[DD-r2SCAN] zinc-blende GaAs, (C_As–V_As) defect complex, net spin 0 μB at charge +2 and 1 μB at charge +1 (remark: one charge is never the lowest (negative U); such barriers missed their lab check, and real ones can be far lower): classical h⁺ capture barrier (CCD curve crossing, q_initial = +1) = 0.01 eV, Marcus barrier for hole capture in charge state +1 = 0.00 eV
[ωB97X-D3(BJ)] MoI4 + Si2H6 → Mo(SiH3)I3 + SiH3I (silylation, gas phase): new Mo–Si bond length in the first product = 2.46 Å, Mayer bond index for the Mo-Si bond formed in the first product = 1.02, Hirshfeld atomic charge of molybdenum in product 1 = 0.30 e, d(Si–I) of the new bond in the second product = 2.42 Å, Mayer bond order between the newly bonded Si and I atoms in the second product = 1.14, charge on the silicon centre in the second product by Hirshfeld partitioning = 0.28 e
[r2SCAN+rVV10] SiO2(101) (α-cristobalite, 4.9 single silanols/nm²), band of the Si-O stretch of OH bonded to Si (mixed with the bend of OH bonded to Si; motion of the slab's own bonds; the higher in wavenumber of 2 such; 3 modes per cell) at the reacting site after the step O-H* + HfCp2Me2 → O-Hf(C5H5)2Me* + CH4, 1.6 nm² cell (remark: not checked against measurements; the product may have lower forms): out-of-plane IR intensity per cell = 23 km/mol
[RPBE//rev-vdW-DF2] reaction Si2H6* → 2 SiH3* on Ni-terminated δ-Ni2Si(100) (axes b < a < c) precovered with 13.4 Si per nm², 1.05 nm² cell (remark: the reactant is unbound in this method, so this means little): activation energy from the adsorbed reactant = 1.19 eV
[HISS] Hf on Si's site near the interface of orthorhombic Hf0.5Zr0.5O2(100) on amorphous SiO2, 6.0 Å into the amorphous SiO2 from interface 2, at a site bonded to 4 O (remark: one site in one model; shallow levels aren't counted): stable charge across the gap of orthorhombic Hf0.5Zr0.5O2 = 0.00 e
[r2SCAN+rVV10//rev-vdW-DF2] reaction Rh(MeCp)(chd)* + H* → Rh(chd)* + MeCpH* on Rh(211) precovered with 11.2 H per nm², 1.78 nm² cell, MeCpH: 1-methylcyclopentadiene, chd: 1,3-cyclohexadiene (remark: the same calculation in rev-vdW-DF2 missed its lab check on clean surfaces' barriers; an adsorbate's ring lies on the surface, and has nearly left its metal; the barrier may be too low, as DFT didn't follow the whole path; only an estimate, as no saddle converged; the slab's lower magnetic state isn't used): activation energy Ea (reference: reactants adsorbed separately) = 1.21 eV
[rev-vdW-DF2] Mo(NH3)P(PF3)2 on Mo/N-terminated β-Mo2N(001): net charge of the adsorbed species by Bader analysis = -0.98 e, work function change upon adsorption at one adsorbate per 1.62 nm² = -0.04 eV, maximum harmonic vibrational wavenumber of the adsorbate = 3455 1/cm
[ωB97M-V//ωB97X-D3(BJ)] the gas-phase protolysis Rh(EtCp)(chd) + CH3OH → Rh(CH3O)(chd) + EtCpH, EtCpH: 1-ethylcyclopentadiene, chd: 1,3-cyclohexadiene (remark: this method missed its lab check on activation energies; the saddle lies below the separated products): enthalpy of the singlet transition state relative to the separated reactants at 298 K = 131.5 kJ/mol
[scalar-relativistic r2SCAN] isolated neutral Tc–Re atom pair, lowest electronic state found, relative to the separate atoms (remark: not checked against measurements): pair potential V(r) at r = 0.8 Å = 640.8 eV, pair potential V(r) at r = 0.9 Å = 375.6 eV, pair potential V(r) at r = 1 Å = 222.0 eV
[LAK on r2SCAN geometries] amorphous In-Ga oxide (In:Ga = 1:1), In atom (with a share of the trapped electrons; neighbours O at 2.14, 2.22, 2.23, 2.25 and 2.42 Å; nearest metal Ga at 2.64 Å; 2.36 Å from the defect) at an O vacancy holding one H (charge -1; as H on metal; the missing O was bonded to 3 In and 1 Ga; nearest metals Ga at 1.5 Å, In at 2.4 Å, In at 2.4 Å, In at 2.5 Å and Ga at 3.6 Å) (remark: such values missed their lab check, which had only other elements; a learned potential made the glass; it may ionize in a larger cell; metals trap two of the electrons, and in HSE06 such forms are almost never as stable as charge +1; the sign means little, as η is near 1): QCC C_Q for In-115 = -367 MHz, EFG tensor asymmetry = 0.91
[DD-PBE0 on HSE06 geometries] baddeleyite-type HfO2, (Nb_Hf–Zr_Hf) defect complex, charge 0, spin 1/2, about C1 symmetry, nucleus: Hf with 7 O at 2.04 to 2.26 Å, 3.29 Å from the atom with the most spin (remark: hardly checked against measurements for such a metal; the isotropic part lacks core polarization): isotropic hyperfine coupling constant of ¹⁷⁷Hf = 7.16 MHz, ¹⁷⁷Hf dipolar HFC A_dip (A∥ = A_iso + 2A_dip) = 0.29 MHz
[PBEsol] isolated Ni_ad on Cu(100) (biaxial tension, ε = 3%) (remark: not checked against measurements): activation energy for adatom hopping along the easiest direction = 0.946 eV, Ea (exchange mechanism, adatom with surface atom) = 0.446 eV
[ωB97X-D3(BJ)] transition state of the gas-phase ligand exchange Ir(acac)(cod) + BCl3 → Ir(cod)Cl + BCl2OC(CH3)(CHC(CH3)(O)), singlet path, step 2 of 2; acac: acetylacetonate, cod: 1,5-cyclooctadiene: imaginary frequency ν‡ (absolute value) = 110 1/cm, net charge of the first reactant fragment from Hirshfeld population analysis = 0.24 e
[r2SCAN+rVV10] F-covered Au(111) at a coverage of 20.6 F atoms/nm², starting from the clean surface, 0.87 nm² cell (remark: a rebuilt layer, which a real surface needn't reach): mean atoms-in-molecules (AIM) charge by Bader partitioning for added F with Au coordination number 1 = -0.55 e, mean bonded F-Au interatomic distance, added F attached to 1 Au = 1.925 Å
[RPBE ΔSCF on r2SCAN+rVV10 geometries] O(2×2)/Ru(0001) surface with hcp-site O at 1/4 ML coverage, C atom (in C2H5Zn; bonded to 3 H and C) of reacted ZnEt2 (split into C2H5Zn (on Ru) and C2H5 (on Ru)), coverage 0.57 per nm² (remark: its lab check passed, but had no case like this; other products may be lower): C 1s binding energy (referenced to the Fermi level, calibrated to one measured line) = 284.11 eV
[RPBE on rescaled r2SCAN geometries] PtAl2 (space group Fm-3m, #225), interstitial bromine diffusion, at rest Br takes a site of Pt and pushes that atom out (remark: not checked against measurements; the lowest interstitial has a host atom off its site, which may take a high barrier to reach; in the undisturbed crystal it would dissolve less, bind to vacancies much more strongly and perhaps move faster; reaching this path from the most stable site may cost more): activation barrier for 3D migration neglecting zero-point vibrational energy = 2.28 eV, 3D diffusion barrier with r2SCAN zero-point correction = 2.28 eV
[PBE0-D3(BJ)//ωB97X-D3(BJ)] homogeneous gas reaction in which SiF4 and SiH(CH3)3 swap ligands to yield SiHF3 and SiF(CH3)3 (remark: not checked against measurements): enthalpy of the singlet transition state relative to the separated reactants at 298 K = 136.0 kJ/mol
[ωB97M-V/SMD//B3LYP-D4] aqueous Ge-Si scission with the HF/H3O⁺ pair as the etchant (Ge(OH)3-SiH3 cluster for SiGe), 3 further explicit waters, etchant at 1 mol/L, its parts already together, associative path (remark: this method missed its lab check; ωB97M-V's barriers for Ge and SiGe are far above those from measured etch rates): Gibbs free energy barrier at 25 °C (largest rise from the reactants or any preceding minimum, including off-path minima) = 195.3 kJ/mol, lg(k/s⁻¹) per bond from Eyring theory at 25 °C and c(preassociated etchant) = 1 mol/L = -21.4
[r2SCAN] amorphous Ga-Zn mixed oxide with a molar Ga-to-Zn ratio of 2:1, O atom (bonded to 2 Ga and 1 Zn; 3.72 Å from the defect) at an O vacancy holding two H (charge 0; as two H on metals; the missing O was bonded to 2 Ga and 2 Zn; nearest metals Zn at 1.7 Å, Ga at 2.0 Å, Ga at 2.2 Å, Zn at 2.4 Å and Zn at 3.5 Å) (remark: not checked against measurements; a learned potential made the glass; with the core hole its sign may differ): initial-state O 1s core-level shift (CLS) from the mean O binding energy in the defect-free film = 0.34 eV, O 1s BE shift (initial state only, same atom, defective minus pristine) = 0.08 eV
[r2SCAN] Cu at the coincidence interface of Rh(111) with N-terminated wurtzite AlN(000-1), most stable site, one solute atom per 0.75 nm², matched at 4:3 surface cells, rotated by 30°, AlN strained by -0.1% and -0.1% (remark: an idealized interface, with no sites tried inside the AlN): shortest Cu–Rh interatomic distance involving the solute = 2.53 Å, shortest Cu–N interatomic distance involving the solute = 2.79 Å, shortest Cu–Al interatomic distance involving the solute = 3.19 Å, Bader charge of the Cu solute = 0.32 e, atomic magnetic moment of the Cu solute, Hirshfeld partitioning = 0.00 Bohr magnetons, V_Vor(Cu solute) = 13.6 Å3
[binary-encounter-Bethe (BEB) theory on G0W0 levels//ωB97X-D3(BJ)] gaseous WF5(OtBu), name: (tert-butoxo)pentafluorotungsten (remark: not checked against measurements): total electron-impact ionization cross section at 15 eV = 0.592 Å², total electron-impact ionization cross section at 20 eV = 4.42 Å², total electron-impact ionization cross section at 30 eV = 11.5 Å², total electron-impact ionization cross section at 50 eV = 18.4 Å², total electron-impact ionization cross section at 70 eV = 21.0 Å², total electron-impact ionization cross section at 100 eV = 21.7 Å²
[harmonic transition-state theory on rev-vdW-DF2] loss of one H atom from adsorbed HCOOH to the Mo(110) surface, leaving HCOO* and H*, at a N(CH3)2 precoverage of 4.5 per nm², 1.12 nm² cell (remark: this method missed its lab check on clean surfaces' barriers; the layer rearranges into a higher form than its reference, and a lower one may exist; the barrier may be too high, as the path starts above the reactants' lowest state): log10 of the forward rate coefficient in s⁻¹ at 200 °C = 10.2, log10 of the forward rate coefficient in s⁻¹ at 300 °C = 10.8, log10 of the forward rate coefficient in s⁻¹ at 400 °C = 11.2
[harmonic transition-state theory on r2SCAN+rVV10//rev-vdW-DF2] the reaction Ti(CH3)Cl3* → TiCl3* + CH3* on Al-terminated Al3Ti(110) precovered with 17.1 Al per nm², 1.4 nm² cell (remark: the same calculation in rev-vdW-DF2 missed its lab check on clean surfaces' barriers; the path may rise further; only an estimate, as no saddle converged; may be too fast, as any rise to the separated fragments isn't counted): log10 of the forward rate coefficient in s⁻¹ at 200 °C = 10.2, log10 of the forward rate coefficient in s⁻¹ at 300 °C = 10.5, log10 of the forward rate coefficient in s⁻¹ at 400 °C = 10.7, log10 of the reaction probability per incident gas molecule at 300 °C = -1.9
[r2SCAN+rVV10] wurtzite AlN co-doped with Li (12.5% of cation sites) and Si (25% of cation sites), stress-free, one quasi-random Al30Si12Li6N48 cell, lowest unconstrained path found for polarization reversal in 48 formula units (remark: not checked against measurements): ferroelectric switching barrier = 87.5 meV per formula unit
[r2SCAN] HfZrO4 (space group Pc, #7), (Al_Hf–W_Hf) defect complex, polar orthorhombic phase, Hf and Zr in alternate (001) planes, charge +1: Bader effective charge of an individual O atom at a distance of 1.0 Å from the defect center = -1.36 e, Bader effective charge of an individual O atom at a distance of 1.6 Å from the defect center = -1.15 e, q_Bader(O) for one atom 2.4 Å from the defect center (lower of 2 distinct values at this distance) = -1.41 e, Bader charge of one O atom 2.4 Å from the defect center (higher value of the 2 types at that distance) = -1.25 e, Bader effective charge of an individual O atom at a distance of 2.7 Å from the defect center = -1.43 e, Bader effective charge of an individual O atom at a distance of 2.8 Å from the defect center = -1.37 e
[RPBE//rev-vdW-DF2] HCOOH* → HCO* + OH* step on acac-precovered Ir(111) (1.9 acac nm⁻²), 1.61 nm² cell, acac: acetylacetonate (remark: the clean surface's cell may differ in width): transition-state destabilisation relative to the clean surface, both energies referenced to the gas (positive = less stable) = -0.03 eV
[r2SCAN+rVV10] polar Pca2₁ phase of HfO2 with 6.25 cat.% Y and compensating vacancies on 1.56% of O sites, clamped to the polar phase's (001) plane at +2% biaxial strain, in its own lowest orientation, one quasi-random Hf30Y2O63 cell (remark: not checked against measurements): shortest cell edge in the pseudocubic setting = 4.977 Å, pseudocubic lattice parameter bpc, with apc ≤ bpc ≤ cpc = 5.135 Å, longest cell edge in the pseudocubic setting = 5.350 Å
[r2SCAN+rVV10] Rh4 cluster adsorbed on clean IrO2(110), lowest heaped or upright form (remark: the thin slab distorts): d_min(Rh-Rh) in the cluster = 2.37 Å, d_min(O_surf) = 2.00 Å, Q_Bader of the cluster = 1.25 e, cluster-projected net spin moment, Hirshfeld scheme = 1.9 Bohr magnetons, metal–support adhesion energy of the whole cluster, with the free cluster held in its adsorbed shape (positive if bound) = 9.14 eV
[RPBE//rev-vdW-DF2] reaction Ni(Me-amd)* → Ni* + Me-amd* on Si-terminated NiSi2(111) precovered with 5.2 CH3 per nm², 1.15 nm² cell, Me-amd: N,N'-dimethylacetamidinate (remark: the barrier may be too high, as the path starts above the reactants' lowest state; the saddle has no imaginary mode on a rigid slab): activation energy from the adsorbed reactant = 1.55 eV, reverse activation barrier from the separately adsorbed products = 1.13 eV, transition-state destabilisation relative to the clean surface, both energies referenced to the gas (positive = less stable) = 1.27 eV
[rev-vdW-DF2] transition-state structure for F diffusing into the Pd(111) slab, the most weakly bound atom of an adsorbed layer of 5.0 F atoms/nm² (3 per cell), with the others left on the surface, between its most stable site on the surface and that 2.15 to 4.3 Å deep (remark: the saddle leads to a state with a displaced host atom): F height above the topmost atoms of the clean surface = -2.06 Å, shortest F–Pd distance = 2.28 Å, distance between F and its nearest F neighbour in the adsorbed layer = 4.31 Å, Bader effective charge of F = -0.64 e
[LAK on r2SCAN geometries] amorphous 10:1:1 indium-gallium-zinc oxide, In atom (bonded to 5 O at 2.05 to 2.24 Å), defect-free, quenched sample 6 (remark: such values missed their lab check, which had only other elements; a learned potential made the glass): QCC C_Q for In-115 = -133 MHz
[ωB97X-D3(BJ)] protolytic elimination of HCl from RhCl3 + HBr to form RhBrCl2 in the gas phase (remark: a ground state's spin is unsure): Rh–Cl bond distance (reacting bond, first reactant) = 2.16 Å, Mayer bond order of the reacting Rh-Cl bond in the first reactant = 1.09, Hirshfeld partial charge on the Rh atom of the first reactant = 0.47 e